Formula, Case, Theory, Remark, Reaction barrier referenced to the separately adsorbed reactants [eV]
reaction Mo((CH3)3CN)2Cl2* + O* → Mo(CH3C(CH2)(CH3)N)((CH3)3CN)Cl2* + OH* on Mo(110) precovered with 9.1 O per nm², surface cell area 1.75 nm², RPBE//rev-vdW-DF2, an adsorbed state may be short-lived; it may split as it lands, 2.12